{"formula": "monoclinic HfO2", "case": "C(O)–Sn(Hf) complex, 3-fold Hf-coordinated O site, mean distance 2.08 Å, total magnetic moment 0 μB for q = +2 and 1 μB for q = +1, metastable configuration for q = +2", "xc": "DD-r2SCAN", "remark": "a lower electronic state was found; one charge is never the lowest (negative U)", "ΔQ (+2/+1) [amu^½ Å]": 2.97, "max. atomic displacement, +2/+1 [Å]": 0.22}
{"formula": "4H-SiC", "case": "Al(Si)–Si(C) complex, on the quasi-cubic site of C and the quasi-cubic site of Si, net spin 0 μB at charge +1 and 1 μB at charge 0", "xc": "HISS", "ΔQ (+1/0) [amu^½ Å]": 1.64, "max. atomic displacement, +1/0 [Å]": 0.26}
{"formula": "diamond cubic Si", "sg": "Fd-3m", "case": "Ge on Si's site next to interstitial N, net spin 1 μB at charge 0 and 0 μB at charge -1, in a metastable form at charge -1", "xc": "DD-r2SCAN", "ΔQ (0/-1) [amu^½ Å]": 2.43, "max. atomic displacement, 0/-1 [Å]": 0.29}